Calculated properties

r2SCAN+U predicts that V(OH)₃ [P1̄] has a V 3d PDOS per atom integrated over occupied states of 3.1, a mean energy of the filled vanadium 3d states measured from the valence band edge of -2.26 eV, an O 2p PDOS per atom integrated over occupied states of 5.0, a mean energy of the filled oxygen 2p states measured from the valence band edge of -4.90 eV, a H 1s PDOS per atom integrated over occupied states of 0.3 and a mean energy of the filled hydrogen 1s states measured from the valence band edge of -7.48 eV.